According to DFT-PBEsol, a single additional Rh atom in cobalt silicide (CoSi₂) (Fm3̄m) (kick-out configuration on an Co site) (remark: not checked against measurements) has a formation energy relative to that of Rh's most stable site (extreme Co-rich limit, where a native defect costs no energy) of 0.02 eV, a formation energy relative to that of Rh's most stable site (extreme Si-rich limit, where a native defect costs no energy) of 0.87 eV and a formation energy relative to that of Rh's most stable site (chemical potentials midway between their two extremes) of 0.44 eV.